DFT results

formula & space group & system & method & remark & result \\
\hline
Mn4Bi3 & C2/m & - & r2SCAN & - & net moment 2.34 μB per atom \\
Hg$_{3}$PI$_{3}$ & No. 6 & in the Hg$_{3}$AsI$_{3}$ lattice & PET-OMAD-S (machine-learned potential) & - & shear modulus (Hill average) 6.68 GPa; Young's modulus (Hill average) 17.23 GPa; Poisson's ratio (Hill average) 0.290; longitudinal speed of sound in a polycrystal 1.865 km/s; transverse speed of sound in a polycrystal 1.014 km/s; elastic Debye temperature 101.1 K \\
CaZnPH & No. 186 & - & LDA & - & mean electron mass 0.38 electron masses \\
Ca$_{3}$LuNP$_{2}$ & No. 71 & - & HSEsol & - & calculated band gap 1.15 eV \\
ScAl5B2N8 & P3m1 & - & HSE06 & - & calculated band gap 3.45 eV \\
RbKBrI & P4/mmm & -1.6% biaxial strain in the (110) plane & PBEsol & - & strain normal to the (110) plane 0.381 % \\
AuCl$_{3}$ & No. 14 & +3% isotropic strain within the (001) plane & r2SCAN+D3(BJ) & - & mean electron mass 2.09 electron masses \\
La2AsN & Fd-3m & - & HSEsol & doubtful: it includes the strain energy of another functional's geometry & energy relative to the P4/mmm order -240.4 meV/atom \\
CsMg$_{3}$CdP$_{3}$ & No. 25 & in the CsMg$_{3}$CdAs$_{3}$ lattice & EV93 & - & hole mass (harmonic mean over directions) 1.360 m_e \\
BiNbSe$_{4}$ & No. 52 & - & SevenNet-l3i5 (machine-learned potential) & - & volume 28.2 Å³ per atom \\
InGa$_{2}$ & No. 139 & +1% isotropic strain within the (001) plane & PBEsol & - & density of states within about 0.2 eV of the Fermi level 0.414 states/eV per atom; mean Fermi velocity 13.47 10⁵ m/s \\
SnPb2STe2 & C2/m & Immm order & HSE06 & - & energy relative to the Imm2 order 9.757 meV/atom \\